wurtzite ZnO (P63mc) / at 0 K, PBEsol / largest clamped electro-optic coefficient: 6.58 pm/V / maximum n³r (clamped): 81.2 pm/V / max. n³r^S/ε (ε parallel to the field): 7.42 pm/V
SrPH (R3m) / at 0 K, r2SCAN / largest clamped electro-optic coefficient: 4.08 pm/V / best-direction ratio of clamped n³r to the dielectric constant along the field: 4.93 pm/V / maximum n³r (clamped): 58.2 pm/V
cation-ordered rock-salt lithium orthoniobate / at 0 K, r2SCAN / largest clamped electro-optic coefficient: 1.24 pm/V / maximum n³r (clamped): 8.8 pm/V / best-direction ratio of clamped n³r to the dielectric constant along the field: 0.51 pm/V
Ba2TiOF6 (Cc) / at 0 K, r2SCAN / largest clamped electro-optic coefficient: 24.17 pm/V / maximum clamped electro-optic figure of merit n³r: 130.2 pm/V / max. n³r^S/ε (ε parallel to the field): 10.02 pm/V
NaI$_{3}$Br$_{3}$ (P$\bar{1}$) / at 0 K, the Pockels tensor / largest clamped electro-optic coefficient: 0.00 pm/V / max. n³r^S/ε (ε parallel to the field): 0.00 pm/V / maximum clamped electro-optic figure of merit n³r: 0.0 pm/V
K$_{2}$PbH$_{2}$S$_{3}$ (P1) / at 0 K, r2SCAN+rVV10 / largest clamped electro-optic coefficient: 37.38 pm/V / maximum clamped electro-optic figure of merit n³r: 355.5 pm/V / max. n³r^S/ε (ε parallel to the field): 20.36 pm/V
aluminum hydroxide (P2$_{1}$2$_{1}$2$_{1}$) / at 0 K, r2SCAN / largest clamped electro-optic coefficient: 0.31 pm/V / maximum n³r (clamped): 1.4 pm/V / best-direction ratio of clamped n³r to the dielectric constant along the field: 0.22 pm/V
Ca$_{2}$GaNbO$_{6}$ (R3) / at 0 K, r2SCAN / largest clamped electro-optic coefficient: 6.45 pm/V / maximum clamped electro-optic figure of merit n³r: 60.5 pm/V / max. n³r^S/ε (ε parallel to the field): 0.65 pm/V
silver tetrabromomercurate (I$\bar{4}$) / at 0 K, r2SCAN / largest clamped electro-optic coefficient: 16.07 pm/V / maximum clamped electro-optic figure of merit n³r: 137.4 pm/V / max. n³r^S/ε (ε parallel to the field): 13.96 pm/V
K$_{2}$TaO$_{3}$(OH) (Cm) / at 0 K, r2SCAN / largest clamped electro-optic coefficient: 20.10 pm/V / maximum clamped electro-optic figure of merit n³r: 124.8 pm/V / max. n³r^S/ε (ε parallel to the field): 4.69 pm/V
RbGeI3 (R3c) / at 0 K, r2SCAN / largest clamped electro-optic coefficient: 47.00 pm/V / maximum n³r (clamped): 528.9 pm/V / best-direction ratio of clamped n³r to the dielectric constant along the field: 45.74 pm/V
orthorhombic potassium gold niobium oxide (K₂AuNbO₄) (Amm2) / at 0 K, r2SCAN+rVV10 / largest clamped electro-optic coefficient: 62.38 pm/V / maximum n³r (clamped): 564.8 pm/V / best-direction ratio of clamped n³r to the dielectric constant along the field: 10.63 pm/V
BPH$_{2}$ (P3m1) / at 0 K, r2SCAN+rVV10 / largest clamped electro-optic coefficient: 1.23 pm/V / maximum n³r (clamped): 10.4 pm/V / best-direction ratio of clamped n³r to the dielectric constant along the field: 2.11 pm/V
RbNa$_{8}$Ga$_{3}$P$_{6}$ (Pnma) / at 0 K, the Pockels tensor / largest clamped electro-optic coefficient: 0.00 pm/V / best-direction ratio of clamped n³r to the dielectric constant along the field: 0.00 pm/V / maximum n³r (clamped): 0.00 pm/V
LiGaSiTe$_{4}$ (I$\bar{4}$) / at 0 K, r2SCAN+rVV10 / largest clamped electro-optic coefficient: 7.31 pm/V / maximum n³r (clamped): 160.9 pm/V / best-direction ratio of clamped n³r to the dielectric constant along the field: 16.35 pm/V
Tl$_{3}$V$_{5}$O$_{14}$ (P31m) / at 0 K, r2SCAN / largest clamped electro-optic coefficient: 13.33 pm/V / maximum clamped electro-optic figure of merit n³r: 130.9 pm/V / max. n³r^S/ε (ε parallel to the field): 3.82 pm/V
PbGeS3 (Cc) / at 0 K, r2SCAN / largest clamped electro-optic coefficient: 11.34 pm/V / maximum n³r (clamped): 172.6 pm/V / max. n³r^S/ε (ε parallel to the field): 12.31 pm/V
Li2ZnSe2 (P3m1) / at 0 K, r2SCAN / largest clamped electro-optic coefficient: 4.29 pm/V / maximum clamped electro-optic figure of merit n³r: 51.7 pm/V / max. n³r^S/ε (ε parallel to the field): 4.06 pm/V
RbAg$_{3}$Nb$_{4}$O$_{12}$ (Cm) / at 0 K, r2SCAN / largest clamped electro-optic coefficient: 8.34 pm/V / max. n³r^S/ε (ε parallel to the field): 3.33 pm/V / maximum clamped electro-optic figure of merit n³r: 81.0 pm/V
orthorhombic lanthanum tantalate / at 0 K, r2SCAN / largest clamped electro-optic coefficient: 14.52 pm/V / maximum clamped electro-optic figure of merit n³r: 149.5 pm/V / max. n³r^S/ε (ε parallel to the field): 3.60 pm/V
PbZn(BO$_{3}$)Br (P3) / at 0 K, r2SCAN / largest clamped electro-optic coefficient: 8.72 pm/V / maximum clamped electro-optic figure of merit n³r: 52.3 pm/V / max. n³r^S/ε (ε parallel to the field): 6.88 pm/V
K$_{3}$Ca$_{2}$SbO$_{6}$ (C2/m) / at 0 K, the Pockels tensor / largest clamped electro-optic coefficient: 0.00 pm/V / max. n³r^S/ε (ε parallel to the field): 0.00 pm/V / maximum clamped electro-optic figure of merit n³r: 0.0 pm/V
BaZr$_{2}$SnO$_{6}$ (R3m) / at 0 K, r2SCAN / largest clamped electro-optic coefficient: 7.64 pm/V / maximum clamped electro-optic figure of merit n³r: 76.8 pm/V / max. n³r^S/ε (ε parallel to the field): 3.51 pm/V
CsSiCl$_{3}$ (R3m) / at 0 K, r2SCAN+rVV10 / largest clamped electro-optic coefficient: 7.10 pm/V / maximum clamped electro-optic figure of merit n³r: 43.4 pm/V / max. n³r^S/ε (ε parallel to the field): 5.12 pm/V
Al$_{2}$VO$_{4}$(PO$_{4}$) (C2) / at 0 K, r2SCAN / largest clamped electro-optic coefficient: 1.58 pm/V / maximum clamped electro-optic figure of merit n³r: 5.9 pm/V / max. n³r^S/ε (ε parallel to the field): 1.38 pm/V
Tl4BSe3Cl (R3m) / at 0 K, r2SCAN / largest clamped electro-optic coefficient: 16.24 pm/V / maximum clamped electro-optic figure of merit n³r: 280.9 pm/V / max. n³r^S/ε (ε parallel to the field): 10.28 pm/V
strontium lanthanum gallate (I4mm) / at 0 K, r2SCAN / largest clamped electro-optic coefficient: 3.19 pm/V / maximum clamped electro-optic figure of merit n³r: 28.7 pm/V / max. n³r^S/ε (ε parallel to the field): 1.38 pm/V
Na$_{2}$MgSiO$_{4}$ (Pna2$_{1}$) / at 0 K, r2SCAN / largest clamped electro-optic coefficient: 0.07 pm/V / max. n³r^S/ε (ε parallel to the field): 0.05 pm/V / maximum clamped electro-optic figure of merit n³r: 0.3 pm/V
Sr3Ga2TiO8 (Pm) / at 0 K, r2SCAN / largest clamped electro-optic coefficient: 2.16 pm/V / max. n³r^S/ε (ε parallel to the field): 0.82 pm/V / maximum clamped electro-optic figure of merit n³r: 18.4 pm/V
CsBaIrH6 (F-43m) / at 0 K, r2SCAN / largest clamped electro-optic coefficient: 8.31 pm/V / maximum n³r (clamped): 51.4 pm/V / best-direction ratio of clamped n³r to the dielectric constant along the field: 5.47 pm/V
cadmium pyroborate (P$\bar{1}$) / at 0 K, the Pockels tensor / largest clamped electro-optic coefficient: 0.00 pm/V / max. n³r^S/ε (ε parallel to the field): 0.00 pm/V / maximum clamped electro-optic figure of merit n³r: 0.0 pm/V
KVWO$_{6}$ (Cc) / at 0 K, PBEsol / largest clamped electro-optic coefficient: 48.75 pm/V / maximum n³r (clamped): 536.6 pm/V / max. n³r^S/ε (ε parallel to the field): 18.13 pm/V